Computed values

atomic O adsorbed on Ge(111), with one H on each top Ge atom, coverage 0.80 per nm²
functional: r2SCAN+rVV10
remark: at best metastable, as a reacted form is lower in r2SCAN+rVV10; a bond of the surface opens
shortest adsorbate–surface O–Ge distance: 1.77 Å